the cubic RhMgSb (110) surface in F-43m was studied in r²SCAN, where its E_surf equals 1.03 J/m2. the monoclinic Ti5ScN6 (131) surface in C2/m was studied in r²SCAN, where its E_surf equals 1.47 J/m2. Within r²SCAN, the hexagonal Ni2Ge (10-12) surface in P63/mmc (non-spin-polarized) is found to have an E_surf of 1.57 J/m2. Within r²SCAN, the trigonal AlGaN2 (10-10) surface in P3m1 is found to have an E_surf of 2.12 J/m2. Within r²SCAN, the trigonal ZrGe2O6 (10-11) surface in P-31m is found to have an E_surf of 1.26 J/m2. Within r²SCAN, the orthorhombic MnMoAs2 (101) surface in Pmn21 is found to have an E_surf of 1.15 J/m2. the orthorhombic Pd4SrSi (101) surface in Pnma was studied in r²SCAN, where its E_surf equals 1.18 J/m2. Within r²SCAN, the orthorhombic GaMnFe2 (001) surface in Immm is found to have an E_surf of 1.74 J/m2. the hexagonal Al5Mn2 (21-30) surface in P63/mmc was studied in r²SCAN, where its E_surf equals 1.59 J/m2. The (100) surface of HfZn in Pm-3m was studied in r²SCAN, where its E_surf equals 2.10 J/m2. The (310) surface of CaLa2Bi2 in P4/mbm was studied in r²SCAN, where its E_surf equals 0.80 J/m2. Within r²SCAN, the (230) surface of Sc2FeRu2Rh3B2 in Pbam is found to have an E_surf of 2.55 J/m2. the orthorhombic Cr2CdSeS3 (001) surface in Imm2 was studied in r²SCAN, where its E_surf equals 0.77 J/m2. the orthorhombic V3Si2O8 (130) surface in Cmce was studied in r²SCAN (remark: may be polar), where its E_surf equals 1.66 J/m2. the monoclinic GeSe2O6 (001) surface in P21/c was studied in r²SCAN, where its E_surf equals 0.70 J/m2. the hexagonal TlTh3C2 (0001) surface in P63/mmc was studied in r²SCAN, where its E_surf equals 0.95 J/m2. the monoclinic Ag3SrSb2 (11-2) surface in C2/m was studied in r²SCAN, where its E_surf equals 0.49 J/m2. the hexagonal PdTiGe (11-21) surface in P-62m was studied in r²SCAN, where its E_surf equals 1.58 J/m2. the D011 Al3Ni (111) surface (non-spin-polarized) was studied in r²SCAN, where its E_surf equals 1.41 J/m2. the cubic Na3OI (310) surface in Pm-3m was studied in r²SCAN, where its E_surf equals 0.47 J/m2. the orthorhombic FeMn5 (100) surface in Cmmm was studied in r²SCAN, where its E_surf equals 1.77 J/m2. Within r2SCAN+rVV10, the (110) surface of CuMgInTe3 in I-42d is found to have an E_surf of 0.46 J/m2. Within r²SCAN, the orthorhombic RuCuO4 (001) surface in Pnc2 is found to have an E_surf of 0.87 J/m2. Within r²SCAN, the cubic AlTiFe2 (311) surface in Fm-3m is found to have an E_surf of 2.19 J/m2.